Simulation summary

Compound, Space group, System, Functional, Result, experimental value
tetragonal MgCu₂GeSe₄(100), I-42m, 11.4 Å thick film, hybrid DFT (HSE06), computed minimum direct band gap 1.551 eV, -
Ta3Pd, Cmmm, "(100) surface, 5.2 Å film", DFT-PBEsol, density of states N(E) averaged over approximately EF ± 0.2 eV 1.132 states/eV per atom, -
rhombohedral NiGeO₃(0001), R-3, 18.2 Å thick film, DFT-PBEsol, computed band gap 0.5 eV, -
HfN, P63/mmc, "(10-10) surface, 8.1 Å film", DFT (r2SCAN), work function φ 3.9 eV, HfN (Fm-3m): work function = 3.7 eV
ThSi2-type YSi2, I41/amd, "Pb substituting for Si, 1 in 20", DFT (r2SCAN), lattice parameter a 3.971 Å; c-axis length 15.11 Å; mean dopant-site bond length (CN = 3) 2.667 Å; volumetric strain based on volume per atom 3.658 %, -
tetragonal La₂O, P4/mmm, "phosphorus incorporated on the oxygen sublattice, 1/8 substitution", DFT (LDA), density of states N(E) averaged over approximately EF ± 0.4 eV 0.846 states/eV per atom, -
tetragonal ordered PbS₀.₅Se₀.₅(101), I4₁/amd, 10.7 Å thick film, hybrid DFT (HSE06), ionization energy 4.8 eV, -
tetragonal TaWN, P4/nmm, "zirconium incorporated on the tantalum sublattice, 1/8 substitution", PET-MAD-S 1.6 (machine-learned potential), substitution energy -1.3 eV, -